1. β-Si$_{3}$N$_{4}$(10$\bar{1}$0) with surface group densities of 4.5 nm⁻² for NH$_{2}$ and 4.5 nm⁻² for NH, etch step (*N)2SiF2 + HCl(g) → (*N)SiClF2 + *NH (HCl breaking the Si-N back bond; once the site has reacted with 1 HF), 1.32 nm² surface cell: transition-state theory on rev-vdW-DF2//r2SCAN+rVV10 (remark: r2SCAN+rVV10 missed its lab check on barriers; a higher saddle may lie on the way; a proton is already shared or passed in the adsorbed state; the saddle covers only a later part of the step) log10(k/s⁻¹) for barrier crossing from the adsorbed state at 25 °C -24.8, log10(k/s⁻¹) for barrier crossing from the adsorbed state at 250 °C -8.9, log10(k/s⁻¹) for barrier crossing from the adsorbed state at 600 °C -0.4